DFT results

Task: estimate the harmonic transition-state theory on RPBE//rev-vdW-DF2 result for *CH2CHCHCH2O + *O → *CH2CHCCH2O + *OH on Ru(10-15).
Answer: common logarithm of the rate constant of the forward reaction in s⁻¹ per site, at 200 °C and unit coverages -11.2, common logarithm of the rate constant of the forward reaction in s⁻¹ per site, at 300 °C and unit coverages -7.0, common logarithm of the rate constant of the forward reaction in s⁻¹ per site, at 400 °C and unit coverages -4.1 and log10 of the reverse rate coefficient in s⁻¹ per surface site at 300 °C, for unit coverages of the reacting species 0.7